Formula & System & Method & Remark & S 2p core-electron binding energy shift (ΔCEBE) relative to the pristine lattice [eV] & S 2p initial-state CLS vs. defect-free bulk [eV] & Final-state contribution to the S 2p core-level shift relative to the perfect crystal [eV] \\
\hline
cubic zinc sulfide & Va_Zn–H_i pair, charge -1, atom: S with 3 Zn at 2.26 to 2.27 Å, 2.2 Å from the defect & r2SCAN ΔSCF & such values missed their lab check, which had only other elements & -1.15 & -1.19 & 0.04 \\